| Compound | System | Method | Remark | Result |
|---|---|---|---|---|
| Cl2/(2×1)-O/W(110) with half a monolayer of threefold-site O | coverage 0.88 per nm², reacted: split into 2 × Cl (on W), 1 Cl-Cl bond opened | rev-vdW-DF2 | - | shortest Cl(adsorbate)-W(surface) bond length 2.48 Å |
| metal-insulator-metal stack (amorphous Al2O3, Mo(110) electrodes, O excess of 6.2 atoms/nm²) | O atom (bonded to 3 Al at 1.76 to 1.87 Å; 2.7 Å from the defect's centre; 3.7 Å into the amorphous Al2O3 from the electrode's outer plane) at an O vacancy (1.2 Å outside the electrode's outer plane) in a stack | r2SCAN ΔSCF | atoms' shifts narrowly missed their lab check; one small model of the interface; the stack has a lower, rebuilt form; the oxide's binding energies are probably too high | oxygen 1s photoelectron binding energy Eb below the Fermi level, calibrated to one experimental reference line 531.63 eV |